DFT results

- atomic F adlayer on Si-terminated C54-TiSi2(111), A = 1.36 nm²: rev-vdW-DF2 (remark: not checked against measurements) mean formation energy per adsorbate (0.7 per nm², against F2(g)) -3.84 eV
- adlayer of atomic Ru on Ru(10-15), A = 1.35 nm²: RPBE//rev-vdW-DF2 (remark: not checked against measurements; lies above a mixture of thinner and denser layers in rev-vdW-DF2) mean formation energy per adsorbate (3.0 per nm², against Ru(s)) 0.05 eV, mean formation energy per adsorbate (11.8 per nm², against Ru(s)) 0.04 eV, mean formation energy per adsorbate (14.8 per nm², against Ru(s)) 0.06 eV